DFT results

[r2SCAN] Zr₃Cu₄Si₂/AlGaN₂(0001) Schottky contact: energy per unit interface area = -0.50 J/m^2
[r2SCAN+rVV10 with HSE06 band edges] P-3m1 AgScSe2(10-12) on I-42d CuBSe2(110): band offset VBM(film) − VBM(substrate) = 0.14 eV, band offset CBM(film) − CBM(substrate) = -0.85 eV
[r2SCAN+rVV10] GdNbO₄(010)/cubic ZrO₂(110): separation work = 1.62 J/m^2, shortest film–substrate distance = 2.16 angstrom, interface dipole = 0.69 eV
[r2SCAN+rVV10] Ni(001) in contact with LiCl(110) (rock salt type) (remark: this method failed a lab check: a work of adhesion's change between two substrates): ideal work of separation (W_sep) = 0.82 J/m^2, interfacial work of adhesion (bounded above by 2γ of the metal) = 0.82 J/m^2, equilibrium wetting angle θeq = 136 deg